Calculated properties

Experimentally, unstrained ScN (cubic, Fm-3m) has a density of 4.21 g/cm³ (theoretical (fully dense) density). rock-salt ScN in Fm-3m (+2.4% biaxial strain in the (001) plane) was studied in GGA-PBEsol, where its density equals 4.222 g/cm³, its mean distance to the nearest neighbour equals 2.211 Å, its shortest distance from Sc to its first shell of neighbours equals 2.211 Å, its longest distance from Sc to its first shell of neighbours equals 2.290 Å and its strain normal to the (001) plane equals -1.132 %. ordered In0.5Al0.5P0.75As0.25 in R3m, rhombohedral was studied in r²SCAN, where its density equals 3.968 g/cm³, its mean distance to the nearest neighbour equals 2.442 Å, its lattice constant a equals 4.050 Å, its lattice constant c equals 39.89 Å and its mean distance from the Al site to its 4 nearest neighbours equals 2.424 Å. When NiSi (Pnma) is measured, the density is 5.93 g/cm³. NiSi in F-43m was studied in GGA-PBEsol, where its density equals 4.383 g/cm³, its mean distance to the nearest neighbour equals 2.202 Å, its lattice constant a equals 5.085 Å and its shortest distance from Ni to another atom equals 2.202 Å. Within GGA-PBEsol, MgZn3Se4 in Pm-3m is found to have a density of 5.941 g/cm³, a mean distance to the nearest neighbour of 2.656 Å, a lattice constant a of 5.312 Å and a mean distance from the Se site to its 6 nearest neighbours of 2.656 Å.